crystal & case & method & remark & result \\
\hline
a 3-layer stack of H-MoTe2 in AbA BcB AbA stacking & sites lettered from the bottom, anions in capitals, doped by two symmetric gates, carriers at 300 K, atoms held fixed & rev-vdW-DF2 with spin-orbit coupling & not checked against measurements & proportion of carriers residing in layer 1 from the bottom for a total sheet hole density of 3×10¹³ cm⁻² 0.30; proportion of carriers residing in layer 2 from the bottom for a total sheet hole density of 3×10¹³ cm⁻² 0.41; proportion of carriers residing in layer 3 from the bottom for a total sheet hole density of 3×10¹³ cm⁻² 0.30; proportion of carriers residing in layer 1 from the bottom for a total sheet hole density of 1×10¹³ cm⁻² 0.20; proportion of carriers residing in layer 2 from the bottom for a total sheet hole density of 1×10¹³ cm⁻² 0.59; proportion of carriers residing in layer 3 from the bottom for a total sheet hole density of 1×10¹³ cm⁻² 0.20 \\
3-layer WS₂ with AbA CaC AbA stacking & stacking order: bottom → top, anions: uppercase, doping: symmetric dual gate, carrier temperature: 300 K, geometry: fixed & rev-vdW-DF2 with spin-orbit coupling & not checked against measurements & proportion of carriers residing in layer 1 from the bottom for a total sheet hole density of 3×10¹³ cm⁻² 0.26; proportion of carriers residing in layer 2 from the bottom for a total sheet hole density of 3×10¹³ cm⁻² 0.49; proportion of carriers residing in layer 3 from the bottom for a total sheet hole density of 3×10¹³ cm⁻² 0.26; proportion of carriers residing in layer 1 from the bottom for a total sheet hole density of 1×10¹³ cm⁻² 0.23; proportion of carriers residing in layer 2 from the bottom for a total sheet hole density of 1×10¹³ cm⁻² 0.53; proportion of carriers residing in layer 3 from the bottom for a total sheet hole density of 1×10¹³ cm⁻² 0.23 \\
antiparallel MoSe₂-on-WSe₂ heterobilayer with AbA CbC stacking & stacking listed bottom to top, anions in uppercase, strained to a common in-plane lattice constant, symmetric dual-gate doping, electronic temperature 300 K, fixed atomic positions & r²SCAN+rVV10 & not checked against measurements & proportion of carriers residing in layer 1 from the bottom for a total sheet hole density of 3×10¹³ cm⁻² 0.61; proportion of carriers residing in layer 2 from the bottom for a total sheet hole density of 3×10¹³ cm⁻² 0.39; proportion of carriers residing in layer 1 from the bottom for a total sheet hole density of 1×10¹³ cm⁻² 0.64; proportion of carriers residing in layer 2 from the bottom for a total sheet hole density of 1×10¹³ cm⁻² 0.36; proportion of carriers residing in layer 1 from the bottom for a total sheet hole density of 0.3×10¹³ cm⁻² 0.66; proportion of carriers residing in layer 2 from the bottom for a total sheet hole density of 0.3×10¹³ cm⁻² 0.34 \\
bilayer van der Waals heterostructure of WS₂ on MoS₂ with parallel alignment and AbA BcB stacking order & stacking listed bottom to top, anions in uppercase, strained to a common in-plane lattice constant, symmetric dual-gate doping, electronic temperature 300 K, fixed atomic positions & LDA & not checked against measurements & proportion of carriers residing in layer 1 from the bottom for a total sheet hole density of 3×10¹³ cm⁻² 0.43; proportion of carriers residing in layer 2 from the bottom for a total sheet hole density of 3×10¹³ cm⁻² 0.57; proportion of carriers residing in layer 1 from the bottom for a total sheet hole density of 1×10¹³ cm⁻² 0.42; proportion of carriers residing in layer 2 from the bottom for a total sheet hole density of 1×10¹³ cm⁻² 0.58; proportion of carriers residing in layer 1 from the bottom for a total sheet hole density of 0.3×10¹³ cm⁻² 0.42; proportion of carriers residing in layer 2 from the bottom for a total sheet hole density of 0.3×10¹³ cm⁻² 0.58 \\
bilayer 3R-MoSe₂ with stacking sequence AbA-BcB from bottom to top & stacking order: bottom → top, anions: uppercase, doping: symmetric dual gate, carrier temperature: 300 K, geometry: fixed & rev-vdW-DF2 & not checked against measurements & proportion of carriers residing in layer 1 from the bottom for a total sheet hole density of 3×10¹³ cm⁻² 0.47; proportion of carriers residing in layer 2 from the bottom for a total sheet hole density of 3×10¹³ cm⁻² 0.53; proportion of carriers residing in layer 1 from the bottom for a total sheet hole density of 1×10¹³ cm⁻² 0.47; proportion of carriers residing in layer 2 from the bottom for a total sheet hole density of 1×10¹³ cm⁻² 0.53; proportion of carriers residing in layer 1 from the bottom for a total sheet hole density of 0.3×10¹³ cm⁻² 0.47; proportion of carriers residing in layer 2 from the bottom for a total sheet hole density of 0.3×10¹³ cm⁻² 0.53 \\
a 4-layer stack of InSe in AbbA BccB AbbA BccB stacking & sites lettered from the bottom, anions in capitals, doped by two symmetric gates, carriers at 300 K, atoms held fixed & rev-vdW-DF2 with spin-orbit coupling & not checked against measurements & proportion of carriers residing in layer 1 from the bottom for a total sheet hole density of 3×10¹³ cm⁻² 0.20; proportion of carriers residing in layer 2 from the bottom for a total sheet hole density of 3×10¹³ cm⁻² 0.30; proportion of carriers residing in layer 3 from the bottom for a total sheet hole density of 3×10¹³ cm⁻² 0.30; proportion of carriers residing in layer 4 from the bottom for a total sheet hole density of 3×10¹³ cm⁻² 0.20; proportion of carriers residing in layer 1 from the bottom for a total sheet hole density of 1×10¹³ cm⁻² 0.17; proportion of carriers residing in layer 2 from the bottom for a total sheet hole density of 1×10¹³ cm⁻² 0.32 \\
Bernal-stacked bilayer BN in the parallel Ab Bc configuration & stacking order: bottom → top, anions: uppercase, doping: symmetric dual gate, carrier temperature: 300 K, geometry: fixed & rev-vdW-DF2 with spin-orbit coupling & not checked against measurements & proportion of carriers residing in layer 1 from the bottom for a total sheet hole density of 3×10¹³ cm⁻² 0.66; proportion of carriers residing in layer 2 from the bottom for a total sheet hole density of 3×10¹³ cm⁻² 0.34; proportion of carriers residing in layer 1 from the bottom for a total sheet hole density of 1×10¹³ cm⁻² 0.80; proportion of carriers residing in layer 2 from the bottom for a total sheet hole density of 1×10¹³ cm⁻² 0.20; proportion of carriers residing in layer 1 from the bottom for a total sheet hole density of 0.3×10¹³ cm⁻² 0.87; proportion of carriers residing in layer 2 from the bottom for a total sheet hole density of 0.3×10¹³ cm⁻² 0.13 \\
a bilayer of α-In2Se3-type In2S3 (fourfold side down) on α-In2Se3-type In2S3 (fourfold side up) in AcBbA BcCaB stacking & sites lettered from the bottom, anions in capitals, doped by two symmetric gates, carriers at 300 K, atoms held fixed & rev-vdW-DF2 & not checked against measurements & proportion of carriers residing in layer 1 from the bottom for a total sheet hole density of 3×10¹³ cm⁻² 0.51; proportion of carriers residing in layer 2 from the bottom for a total sheet hole density of 3×10¹³ cm⁻² 0.49; proportion of carriers residing in layer 1 from the bottom for a total sheet hole density of 1×10¹³ cm⁻² 0.52; proportion of carriers residing in layer 2 from the bottom for a total sheet hole density of 1×10¹³ cm⁻² 0.48; proportion of carriers residing in layer 1 from the bottom for a total sheet hole density of 0.3×10¹³ cm⁻² 0.55; proportion of carriers residing in layer 2 from the bottom for a total sheet hole density of 0.3×10¹³ cm⁻² 0.45 \\